WGeSi in No. 8 was studied in GGA-PBEsol, where its DOS within ~0.4 eV of EF equals 0.198 states/eV per atom.
Within LDA, Sb16Te3 in No. 166 (+3% biaxial strain in the (0001) plane) is found to have a calculated band gap Eg of 0.00 eV.
Within SevenNet-0 (machine-learned potential), Sc2AlLaO6 in No. 123 is found to have a volume of 13.5 A^3/atom.
cubic K2SnBr6 in Fm-3m was studied in MACE-MPA-0 (machine-learned potential), where its volume equals 35.7 A^3/atom.
Within HSE06@PBE, wurtzite GaAs (-2.4% uniaxial strain along [1-100], other dimensions held) is found to have a calculated band gap Eg of 1.18 eV. As measured, unstrained GaAs (zincblende, F-43m) has a band gap of 1.4 eV.
CrTe2 in No. 205 (no spin) was studied in HSE03, where its calculated band gap Eg equals 0.00 eV.
AlInScN3 in No. 44 (-1.5% uniaxial strain along [001]) was studied in GGA-PBEsol, where its volume equals 10.7 A^3/atom.
Within SCAN, TaTiO4 in No. 31 (remark: doubtful: it includes the strain energy of another functional's geometry) is found to have a formation energy per atom of -3.14 eV per atom.
AlGa4N5 in No. 82 was studied in GGA-PBE, where its harmonic mean of the directional hole effective masses equals 0.431 m_e.
Within SevenNet-0 (machine-learned potential), Fe2Co3Ni3 in P-4m2 is found to have a volume of 11.1 A^3/atom.
fluorite-type CoSi2 (+4.5% shear strain between [110] and [001]) was studied in GGA-PBE, where its calculated band gap Eg equals 0.00 eV.
GaInNSb in No. 160 (-2.4% uniaxial strain along [0001]) was studied in r²SCAN, where its DOS within ~0.2 eV of EF equals 0.161 states/eV per atom.
Within GGA-PBE, TaCrMoC3 in P3m1 (+2% biaxial strain in the (0001) plane, other dimensions held) is found to have a DOS within ~0.2 eV of EF of 0.471 states/eV per atom, a spin polarisation near the Fermi level of -1.72 %, a largest on-site spin moment of 1.701 μ_B, an E_strain of 16.73 meV per atom and a mean in-plane stress σ∥ (positive = tensile) of 12.64 GPa.
Cu2Ni2Ir in No. 166 (on the lattice of CoNi2Cu2) was studied in GGA-PBEsol, where its calculated band gap Eg equals 0.00 eV.
CdI2-type FeI2 was studied in r2SCAN+rVV10, where its total magnetic moment per atom equals 1.33 μB/atom.
Within GGA-PBEsol, Li3Cd in Fm-3m is found to have a DOS within ~0.2 eV of EF of 0.450 states/eV per atom and an average Fermi velocity of 7.806 10⁵ m/s.
ZnSrO2 in No. 123 was studied in MACE-MPA-0 (machine-learned potential), where its Voigt–Reuss–Hill shear modulus equals 58.07 GPa, its aggregate Young's modulus Y (VRH) equals 147.6 GPa, its second-order elastic constant C11 equals 180.5 GPa, its second-order elastic constant C12 equals 72.65 GPa, its second-order elastic constant C13 equals 63.30 GPa and its second-order elastic constant C33 equals 206.0 GPa.
Within r²SCAN, Ag2TaNbO6 in R3 is found to have a calculated minimum direct energy gap of 2.394 eV.
Within HSE06@PBE, antiperovskite Na3OI (+2.4% biaxial strain in the (001) plane) is found to have a calculated band gap Eg of 3.34 eV.
Li3Na3Cl4I2 in No. 10 (+3% biaxial strain in the (100) plane, other dimensions held) was studied in GGA-PBEsol, where its electron effective mass equals 0.40 m_e.
Within GGA-PBEsol, Mg3Na2P2S in P4/mmm (-0.8% biaxial strain in the (001) plane) is found to have a wavenumber of the lowest-lying optical phonon at the Brillouin zone centre (negative if imaginary) of 91.16 cm^-1.
Within WC, antiperovskite Mn4N in No. 221 (remark: doubtful) is found to have a total magnetic moment per atom of 0.25 μB/atom. When it is measured, the saturation moment per atom is 0.24 μB (net moment per unit cell of Mn4N).
Within GGA-PBEsol, Ca2Br3Cl in No. 6 (+2.4% uniaxial strain along [001]) (remark: doubtful) is found to have a harmonic mean of the directional hole effective masses of 1.578 m_e.
Within PBE+rVV10L, hcp Al in No. 194 is found to have a DOS within ~0.2 eV of EF of 0.415 states/eV per atom.